Calculated properties

Compound & Space group & Case & Method & Remark & Result \\
\hline
Aurivillius-phase SrBi2Ta2O9 & Cmc21 & Ru on Bi's site & HSE06 hybrid DFT & less sure for a partly filled d or f shell; the host's gap is unsure & transition level (+3/+4) above E$_{v}$ 0.79 eV; transition level (+3/+4) below E$_{c}$ 2.96 eV; triple donor level (+2/+3) above E$_{v}$ 1.39 eV; triple donor level (+2/+3) below E$_{c}$ 2.37 eV; double donor level (+1/+2) above E$_{v}$ 1.72 eV; double donor level (+1/+2) below E$_{c}$ 2.04 eV \\
near-surface diffusion of F deeper into Co/Si-terminated CoSi$_{2}$(110) & - & 1.2 F nm⁻², initial state: lowest-energy site ≤ 2.15 Å deep, final state: lowest-energy site 2.15–4.3 Å deep & BEEF-vdW on rescaled rev-vdW-DF2 geometries & not checked against measurements; not the effective barrier, as the route passes a lower minimum that would trap the atom & E$_{TS}$ − E$_{IS}$ without zero-point energy 0.20 eV \\
InGaZnO$_{4}$ in a low-density amorphous state at 5.24 g/cm³ & - & metal with the most spin at an O vacancy holding one H (charge 0; with one electron trapped on metals) & r2SCAN meta-GGA & not checked against measurements; a learned potential made the glass; this method's Ga and In couplings were 30 to 70% too small in two measured radicals; the isotropic part lacks core polarization; such forms are almost never the stable ones; some sites may ionize in a larger cell; some sites aren't minima in HSE06; some sites have a separate and much higher structure than the next lower charge's & mean ⁶⁹Ga Fermi-contact hyperfine coupling across 12 sites where that is Ga 1800 MHz; isotropic ⁶⁹Ga hyperfine coupling, lowest of 12 sites where that is Ga 832 MHz; maximum isotropic hyperfine coupling constant of ⁶⁹Ga over 12 sites where that is Ga 3969 MHz; scatter (1σ) of the isotropic ⁶⁹Ga hyperfine coupling over 12 sites where that is Ga 997 MHz \\
diamond cubic Si & Fd$\bar{3}$m & Au–Li defect pair (Au$_\text{Si}$–Li$_\text{i}$), charge 0, spin 1, about C3v symmetry, nucleus: Si with 4 Si at 2.33 to 2.36 Å, 3.8 Å from the atom with the most spin, mean of 3 alike & r2SCAN on HSE06 geometries & the ground state is unsure & ∫(ρ↑ − ρ↓) dV over the atom's Voronoi cell 0.025 electrons \\
amorphous phase of In-Ga-Zn-O with 3:2:1 cation stoichiometry & - & Ga atom (bonded to 4 O; 3.01 Å from the defect) at an O vacancy with one H 2.4 Å away (charge -1; as H on metal; the missing O was bonded to 1 In, 1 Ga and 2 Zn; the metals nearest to the vacant site are In at 1.7 Å, In at 1.9 Å, Ga at 2.5 Å, In at 2.5 Å and In at 3.4 Å) & LAK on r2SCAN geometries & such values missed their lab check; a learned potential made the glass; it may ionize in a larger cell; metals trap two of the electrons, and in HSE06 such forms are almost never as stable as charge +1 & ⁷¹Ga quadrupolar coupling constant C_Q 15.0 MHz \\
Pca2₁ Hf$_{0.5}$Zr$_{0.5}$O$_{2}$ & - & (101) film, +3% biaxial strain, Hf$_{16}$Zr$_{16}$O$_{64}$ SQS cell, homogeneous polarization switching with polar and spacer layers interchanged & r2SCAN meta-GGA & not checked against measurements & spontaneous polarization P$_{s}$ (half the switched charge along c) 38.6 μC/cm2 \\
gas-phase oxidative addition Ir(hfac)(CO)$_{2}$ + CH$_{3}$OH -> IrH(CH$_{3}$O)(hfac)(CO)$_{2}$ (hfac = hexafluoroacetylacetonate) & - & hfac: hexafluoroacetylacetonate & ωB97X-D3(BJ) & - & S(TS) − S(separated reactants) at 298 K and 1 bar on the singlet spin surface -158.0 J/(mol K); zero-point energy of the singlet transition state relative to the separated reactants -8.0 kJ mol⁻¹ \\
nitrogen on the oxygen site near the Al$_{2}$O$_{3}$/GaN(0001) interface & - & Ga-face (0001) GaN/a-Al$_{2}$O$_{3}$ interface 1, site 4.7 Å into the Al$_{2}$O$_{3}$, bonded to 3 Al & HSE06 hybrid DFT & one site in one model & total spin moment in charge state -1 0.00 μ_B; nearest-neighbour distance of the N atom (N–Al), q = -1 1.820 Å; IAO charge of the N atom, charge state -1 -1.12 e \\
NiSi$_{2}$ & Fm$\bar{3}$m & Y at the Ni position & r2SCAN meta-GGA & - & q$_{Bader}$(Y) 1.39 e; Y magnetic moment 0 μ_B; relaxation volume 22.8 Å3; d$_{min}$(Y-Si) 2.59 Å; d$_{min}$(Y-Ni) 3.14 Å \\
regular Si-O bond near the interface of HfO2/nitrided SiO2 on Si(001) & - & 1.4 Å into the amorphous SiO2 from interface 2, the first interface of SiO2 with HfO2, total charge 0, reaction: Si-O + H2O → Si-OH + H-O & r2SCAN+rVV10 & one path at one site in one model; the reactants have a lower arrangement; not checked against measurements & energy barrier from the initial state to the transition state 1.04 eV; energy of the final state relative to the initial state 0.63 eV \\
aqueous cleavage, by acid hydrolysis with H$_{3}$O⁺, of the Al-O bond of Al(OH)$_{2}$(H$_{2}$O)-OSi(OH)$_{3}$ in a cluster model of aluminum silicate & - & explicit solvation by 3 extra waters, 1 molar etchant, hydrolytic mechanism & ωB97M-V/SMD//B3LYP-D4 & this method missed its lab check; includes the metal's uptake of water; the metal may hold too few waters; forms with a further bridge, which can be much lower, were left out & ΔE$_{elec}$ of the reactant complex vs. separated reactants -106.3 kJ mol⁻¹; E$_{el}$(product complex) − E$_{el}$(separated reactants) -84.3 kJ mol⁻¹ \\
AlRu & Pm$\bar{3}$m & In diffusion via vacancies, substitutional on the Ru site, paired with V_Ru & PBEsol on r2SCAN geometries & not checked against measurements & solute–vacancy binding energy (positive = attractive) 0.22 eV \\